DFT results

Task: estimate the HSE06 result for a (11-20) slab of SbSc (#194) (d_slab = 4.1 Å) (remark: doubtful: this k-mesh is coarse for a metal).
Answer: ionization energy 6.05 eV

Task: estimate the TASK result for a thin (100)-oriented layer of Al2BP3 (thickness t ≈ 7 Å (ordered-cell indices)).
Answer: ionization energy 5.79 eV

Q: What does HSE06 give for a (11-20) slab of CsLuTe2 (#166) (d_slab = 4.4 Å)?
A: The ionization energy is 5.21 eV.

Q: What does WC give for a (100) film of MgBiS2Br (about 13 Å thick (on the ordered crystal's own axes))?
A: The ionization energy is 5.11 eV.

Task: estimate the PBEsol result for a (010) slab of ordered AlP0.2As0.2Sb0.6 (#44) (d_slab = 8.4 Å).
Answer: ionization energy 4.85 eV

Q: What does HSEsol give for a (100) slab of Br6Li2MnTl (#2) (d_slab = 20.8 Å) (remark: doubtful: the cells may differ in a second way, such as a distortion that only some of them made, so their differences needn't come from the stated change)?
A: The ionization energy is 6.67 eV.

Task: estimate the SOGGA result for the (010) surface of CdZn4S5 (Imm2) (9.6 Å film).
Answer: ionization energy 5.84 eV

Q: What does PBEsol give for a (100) slab of AsCa2CdSb (#36) (d_slab = 6.6 Å)?
A: The ionization energy is 4.10 eV.